Computed values

According to DFT-HSE06, substitutional Zn on the In site (Zn(In)) in a sheet of In2Po5 (1 out of 10) (remark: doubtful) has an electron work function of 5.08 eV.
According to DFT-HSE06, a (110) slab of Y4TaN5 (space group I4, #79) (5.3 Å slab) has an electron work function of 2.44 eV.
At the DFT-r2SCAN level, a thin film exposing the (010) face of CaNiAl (~8 Å thick, indexed on the ordered crystal's axes, outermost Ni replaced by Co) (remark: doubtful: the result may owe much to the strain of another method's geometry) shows an electron work function of 2.91 eV.
At the DFT-HSE06 level, a (110) slab of Nb3IrPt2 (space group P4/mmm, #123) (7.9 Å slab) shows an electron work function of 4.47 eV.
At the DFT-PBEsol level, a (110) slab of BaHg2 (space group Imma, #74) (8.6 Å slab) shows an electron work function of 2.93 eV.
At the HSEsol level, a thin film exposing the (0001) face of HfSi2 (roughly 11 Å in thickness, outermost Hf sites occupied by Nb) shows an electron work function of 4.05 eV.
At the vdW-DF3-opt2 level, the (110) surface of SbAs2Se6 (space group C2/c) (15.8 Å film) shows an electron work function of 5.04 eV.
At the HISS level, the (100) surface of Pt5Zn2Al (space group Pbam) (13.5 Å film) shows an electron work function of 5.00 eV.